First-principles data

1. TaSiC₂ (P6₃mc, hexagonal), neutral missing C atom (v_C) (next to 3 Si and 1 Ta), supercell size: 32 atoms, reference: pure elements: SevenNet-0 (machine-learned potential) formation energy 1.57 eV
2. YScTa2O8 (P2), neutral O vacancy (next to 1 Sc, 1 Ta and 1 Y), 24-atom cell, from the pure elements: DFT-LDA formation energy 7.20 eV
3. 6H-germanium carbide, neutral Ge self-interstitial (Geᵢ), 36-site supercell, μ_C at the C-rich limit: DFT (PBEsol) (remark: doubtful: it includes the strain energy of another functional's geometry) formation energy 6.95 eV
4. SnSiO₄ (Cmmm, orthorhombic), neutral missing O atom (v_O) (3-fold site), +0.8% biaxial strain in the (001) plane ({001} in the parent tetragonal cell), 24-atom supercell, referenced to the pure elements: MACE-MPA-0+D3(BJ) (machine-learned potential) formation energy 4.58 eV
5. cobalt nickel silicide (Co₃NiSi₈) (Pm-3m, cubic), neutral missing Co atom (v_Co), supercell size: 24 atoms, reference: pure elements: PET-OMat-S (machine-learned potential) formation energy 2.81 eV
6. scandium iridium silicide (Sc₄Ir₇Si₆) (Im-3m, cubic), neutral missing Si atom (v_Si), supercell size: 34 atoms, reference: pure elements: SevenNet-l3i5 (machine-learned potential) formation energy 2.58 eV
7. Ta₂As₃P (Cm, monoclinic), neutral N at an interstitial site (Nᵢ), supercell size: 36 atoms, reference: pure elements: r2SCAN meta-GGA (remark: doubtful: it includes the strain energy of another functional's geometry) formation energy 2.00 eV
8. Ge₂Sc₂Te₅ (P-3m1, trigonal), neutral H at an interstitial site (Hᵢ), supercell size: 36 atoms, reference: pure elements: r2SCAN meta-GGA (remark: doubtful: it includes the strain energy of another functional's geometry) formation energy 2.20 eV
9. chalcopyrite silver indium selenide (I-42d, tetragonal), neutral missing In atom (v_In), supercell size: 32 atoms, reference: pure elements: PET-OMat-S (machine-learned potential) formation energy 3.41 eV
10. TiWSiGe (Pmm2, orthorhombic), neutral missing Ge atom (v_Ge) (next to 2 Ge, 4 Si, 4 Ti and 2 W), supercell size: 32 atoms, reference: pure elements: PET-MAD-S 1.6 (machine-learned potential) formation energy 1.85 eV
11. mercury iron aluminum sulfide (HgFeAl₄S₈) (F-43m, cubic), neutral missing S atom (v_S) (next to 3 Al and 1 Fe), supercell size: 28 atoms, reference: pure elements: DFT (PBEsol) (remark: doubtful) formation energy 3.60 eV
12. Ga₄AsSb₃ (Amm2, orthorhombic), neutral As on the Sb site (As_Sb) (site 1 of 2), supercell size: 32 atoms, reference: pure elements: DFT (PBE) formation energy -0.29 eV
13. Sb₆STe₈ (P-1, triclinic), neutral Te self-interstitial (Teᵢ), supercell size: 30 atoms, reference: pure elements: r2SCAN+D3(BJ) (remark: doubtful: it includes the strain energy of another functional's geometry) formation energy 2.67 eV
14. TaSi₅C₆ (P3m1, trigonal), neutral Si on the Ta site (Si_Ta), supercell size: 48 atoms, reference: pure elements: vdW-DF2 (remark: doubtful: it includes the strain energy of another functional's geometry) formation energy -0.56 eV
15. lithium silver oxide (LiAgO) (P-42m, tetragonal), neutral Li on the Ag site (Li_Ag), supercell size: 24 atoms, reference: pure elements: DFT (PBE) formation energy -2.25 eV
16. zinc-blende aluminum arsenide, neutral missing Al atom (v_Al), 32-site supercell, μ_As at the As-rich limit: PBEsol+D3(BJ) (remark: doubtful: it includes the strain energy of another functional's geometry) formation energy 3.65 eV